crystal & space group & theory & remark & E_mix (ref. BiAlO₃ and LaAlO₃, both P4mm) [meV per atom] \\
\hline
LaBiAl2O6 & I4mm & PBEsol+D3(BJ) & doubtful: it includes the strain energy of another functional's geometry & -2.745 \\